Calculations on Tl2MnF6 [P-3m1] with DFT-PBE yield a maximum atomic magnetic moment μ_max of 2.38 μ_B, a magnetic polarization J of 0.00 T and an energy of the lowest non-ferromagnetic order relative to the ferromagnetic state of -1 meV per magnetic atom.